r2SCAN + Landauer transport run on hcp Ru (11-23)[1-100] symmetrical tilt grain boundary containing C, interstitial dopant, areal concentration 1.21×10¹⁸ m⁻² (remark: this method missed its lab check on pure metals' clean boundaries; may not be converged) finished: solute contribution to the specific grain boundary resistance = -0.034 fΩ m², AR = 0.616 fΩ m², average electron reflection coefficient = 51.8 %, Landauer–Büttiker conductance per unit area = 0.8406 ×10¹⁵ S/m²